DFT results

tin in place of an ruthenium atom in amorphous Ru80P20, mean over sites by PBEsol on r²SCAN geometries (remark: not checked against measurements; a learned potential made the glass; some hops end in hardly any well; only 2 sites gave a value; sites were chosen for an easy hop of the host's atom) → jump barrier into an adjacent ruthenium vacancy 0.47 eV